Computed values

HfVS4 (P2/m) / HSE06+D3(BJ) / maximum local spin moment 1.064 Bohr magnetons
VTe2 (P63mc) / HSE12s / maximum local spin moment 2.007 Bohr magnetons
Cs₂MoOBr₅ (I4mm, No. 107), (001) biaxial strain, ε = -3% / r2SCAN meta-GGA / maximum local spin moment 0.472 Bohr magnetons / energy difference ΔE with respect to the unstrained lattice 3.646 meV atom⁻¹ / mean in-plane normal stress in the tension-positive convention -0.614 GPa
GeVTe3 (R-3), on the lattice of GeCrTe3 / r2SCAN meta-GGA / maximum local spin moment 2.086 Bohr magnetons